DFT results

Cd₆S₄TeSe (C2, No. 5) by MS0 (remark: doubtful: it includes the strain energy of another functional's geometry) → excess enthalpy over a mechanical mixture of C2/c Cd₃S₂Se and C2/c Cd₃S₂Te 1.974 meV/atom